Formula & Space group & Theory & Remark & Enthalpy of formation [eV per atom] \\
\hline
Cr4Pd & Fmmm & RPA@r²SCAN & doubtful: it includes the strain energy of another functional's geometry & 0.1 \\